DFT results

Formula & Space group & Functional & Formation energy [eV per atom] \\
\hline
Al$_{2}$Ca$_{3}$Si$_{2}$ & Immm & r2SCAN & -0.50 \\
HoRuGa$_3$ & Pm$\bar{3}$m & r2SCAN & -0.64 \\
Ga$_{3}$S$_{21}$Sc$_{2}$Y$_{9}$ & R3 & HSE06 & -1.97 \\
AlBa$_{4}$NbO$_{8}$ & Cmmm & HSE06 & -2.94 \\
ordered ZnTe$_{0.25}$Se$_{0.75}$ & I$\bar{4}$2m & r2SCAN & -0.77 \\
strontium hexahydroxocuprate(II) & P2$_{1}$/c & r2SCAN+U & -1.71 \\
Mg2NiIr5B2 & P4/mbm & r2SCAN & -0.43 \\
CuGeSiP3 & Cc & r2SCAN+rVV10 & -0.20 \\